| formula | space group | system | theory | remark | result |
|---|---|---|---|---|---|
| Ni₂SnAs | Pmmn, no. 59 | - | DFT-LDA | doubtful: it includes the strain energy of another functional's geometry | formation energy -0.37 eV per atom |
| In₂GaAs₃ | P2₁, no. 4 | neutral As self-interstitial (Asᵢ), 24-atom cell | DFT (PBEsol) | doubtful | net spin moment of the cell 0.222 μB; largest spin moment on one atom 0.034 μB |
| TiNbSi4 | C2/m | - | r2SCAN+D3(BJ) | - | formation energy -0.53 eV per atom |
| ZrSeTe | P2₁/m, no. 11 | - | OFR2 | doubtful: it includes the strain energy of another functional's geometry | formation energy -1.22 eV per atom |
| Ag₁₀Au₂AlSn₃ | Pmm2, no. 25 | far pair | HSE06 hybrid DFT | doubtful: it includes the strain energy of another functional's geometry | interaction energy of the pair (negative for attraction) 0.162 eV |
| Hf₂Pd | Fd3̄m, no. 227 | neutral Pd vacancy defect (v_{Pd}), 24-atom cell | r2SCAN meta-GGA | - | mean outward shift of the defect site's first shell of neighbours -0.189 Å; largest shift of a host atom 0.262 Å |
| AlSb (aluminum antimonide) | Pa3̄, no. 205 | Hg on the Al site (Hg_{Al}), 1 in 16 | DFT-LDA | doubtful: it includes the strain energy of another functional's geometry | substitution energy 0.46 eV |
| Ni6AuCu2Sn3 | I4/mmm | neutral Sn-on-Cu antisite, 24-atom cell | r2SCAN meta-GGA | - | mean outward shift of the defect site's first shell of neighbours 0.035 Å; largest shift of a host atom 0.132 Å |
| In5Al3As8 | Pm | neutral In vacancy (site 1 of 5), 32-atom cell, from the pure elements | DFT-LDA | doubtful | formation energy 3.11 eV |
| LaSc₂Ni | P4/mmm, no. 123 | Co on the Ni site (Co_{Ni}), 1 in 8 | DFT (PBEsol) | - | substitution energy 0.23 eV |
| Mn₂AgAl₃ | P4/mmm, no. 123 | neutral Ag antisite on the Al site (Ag_{Al}) (next to 4 Ag, 4 Al and 4 Mn), 24-atom cell, from the pure elements | DFT (PBEsol) | - | formation energy 0.74 eV |
| In₃GaSb₄ | Pmm2, no. 25 | - | r2SCAN meta-GGA | - | lattice constant a 4.571 Å; lattice constant b 9.136 Å; lattice constant c 6.433 Å |
| δ-FeAl₃Si₂ | Pbcn, no. 60 | Mn on the Fe site (Mn_{Fe}), 1 in 4 | r2SCAN meta-GGA | - | lattice constant a 6.049 Å; lattice constant b 6.057 Å; lattice constant c 9.367 Å; mean distance from the doped site to its 10 nearest neighbours 2.462 Å; change in volume per atom 0.568 % |
| Sn₂Si₅CGe₆ | P1, no. 1 | Al on the Sn site (Al_{Sn}) (site 1 of 2), 1 in 6 | r2SCAN meta-GGA | - | theoretical widest gap near the Fermi level 0.587 eV; theoretical gap between filled and empty levels 0.000 eV |
| BaCaRh₂Ge₂ | P4mm, no. 99 | neutral Ge antisite on the Rh site (Ge_{Rh}), 24-atom cell | HSE06 hybrid DFT | - | density of states within about 0.4 eV of the Fermi level 0.454 states/eV per atom |
| PdPt₃Ge₂ | Pmc2₁, no. 26 | - | DFT (PBEsol) | - | bulk modulus 197 GPa |
| V₂WCr₃ (100) surface | Cmmm, no. 65 | 8.3 Å film | r2SCAN meta-GGA | - | density of states within about 0.2 eV of the Fermi level 0.878 states/eV per atom |
| MoSeTe | P3̄m1, no. 164 | neutral Te vacancy defect (v_{Te}) (site 2 of 2), 36-atom cell, from the pure elements | r2SCAN+rVV10 | - | formation energy 2.40 eV |
| LiSrP | P6₃/mmc, no. 194 | neutral P vacancy defect (v_{P}), 24-atom cell | r2SCAN meta-GGA | - | mean outward shift of the defect site's first shell of neighbours 0.018 Å; largest shift of a host atom 0.066 Å |
| ZrTi₃Se₈ | - | neutral Zr antisite on the Ti site (Zr_{Ti}) in a sheet, 36-atom cell, from the pure elements | DFT-LDA | doubtful: it includes the strain energy of another functional's geometry | formation energy -0.82 eV |
| Ba2RuN2 | I4/mmm | neutral Ru vacancy, 25-atom cell | PBEsol+DMFT | - | largest lasting moment of a d shell in the paramagnet 0.230 μB; largest instantaneous moment of a d shell 1.455 μB |
| AgZnPO4 | I-4 | - | DFT (PBEsol) | doubtful | hole mass (harmonic mean over directions) 3.980 m_e |
| TaNbCr₂Mo₈ | C2/m, no. 12 | - | HSE06 hybrid DFT | - | theoretical band gap 0.00 eV |
| FeF₂ (ferrous fluoride) | C2/m, no. 12 | (100) face, 7.7 Å film | HSE03 | not the ground state; doubtful | electron affinity 4.38 eV |